[HSE] TaTiC₂ (space group R3m, no. 160): lowest Γ-point phonon frequency excluding acoustic modes (imaginary reported as negative) = 186.1 1/cm